Hf₂CN (P4/mmm, tetragonal) by DFT-PBEsol => D_calc 13.52 g/cm3, average nearest-neighbor distance 2.273 Å, a 3.217 Å, unit-cell parameter c 4.546 Å, average distance from the Hf site to its 6 nearest neighbors 2.274 Å
InGaAlN₃ (Cm, monoclinic) by PBE0@PBE => calculated minimum direct band gap 3.114 eV
ordered PbGe₂.₅Si₂.₅ (P3m1, trigonal) by revTPSS => DOS near EF (about ±0.4 eV) 0.108 states/eV per atom
AlSn (P-6m2, hexagonal) by DFT-PBE (remark: doubtful) => energy difference ΔE with respect to the C2/m phase 46.58 meV per atom
Ge3Si3N8 (P-6), at 20 GPa by HSE06@PBE => calculated band gap 5.34 eV
cuprite-type argentous oxide by DFT-HSE06 => calculated minimum direct band gap 1.239 eV [observed: band gap 1.46 eV]
Cd3ZnTe4 (P-43m) by DFT (LDA) => average volume per atom 31.8 Å3/atom
BiIn2SbTe6, sheet, -1% uniaxial strain along a shortest lattice vector by DFT-PBE => a 4.293 Å, length of lattice vector b 7.500 Å, average nearest-neighbor distance 2.991 Å, thickness excluding van der Waals radii 7.354 Å, shortest Sb–neighbor distance in the first coordination shell 2.969 Å, longest center-to-vertex distance in the Sb coordination polyhedron 3.258 Å
TaWS₂Se₂ (P-6m2, hexagonal), -1.5% biaxial strain in the (0001) plane by r2SCAN+D3(BJ) => strain along the (0001) plane normal 0.563 %
PtIr₃Si₄ (P4mm, tetragonal), on the lattice of PtNi3Si4 by DFT-PBE => average nearest-neighbor distance 2.303 Å, average distance from the Ir site to its 10 nearest neighbors 2.590 Å
Y₂Sc₃N₅ (C2/m, monoclinic), -1.6% uniaxial strain along [100] by DFT-PBEsol => average volume per atom 12.3 Å3/atom
ordered Ca₀.₅Sr₀.₅TiO₃ (Pmm2, orthorhombic), -1.5% biaxial strain in the (001) plane by PBE+U (remark: doubtful: it relaxed to a cell whose proportions differ from the given one's by over 8%) => average volume per atom 12.0 Å3/atom